| Crystal | Space group | Method | Calculated E$_{gap}$ [eV] |
|---|---|---|---|
| Al1 Ga1 La2 O6 | R$\bar{3}$ | TASK | 5.55 |